pristine Ru(0001), ordered monolayer of the thiol C10H5F17S (R-SH → RS* + ½ H2, R = 1H,1H,2H,2H-perfluorodecyl), 3.17 molecules per nm², 2 per cell by rev-vdW-DF2 (remark: this kind of calculation missed its lab check; such tilts were far too large) => mean tilt of the tails from the surface normal 39 degrees